First-principles data

- Pt$_{2}$HfAl (Fm$\bar{3}$m): r2SCAN heat of formation -1.07 eV atom⁻¹
- HgC$_{6}$As (P3): r²SCAN+rVV10 heat of formation 0.06 eV atom⁻¹
- SrGaO (P2$_{1}$/m): r2SCAN heat of formation -1.90 eV atom⁻¹
- FeScAlVN$_{4}$ (Pc): r2SCAN heat of formation -1.15 eV atom⁻¹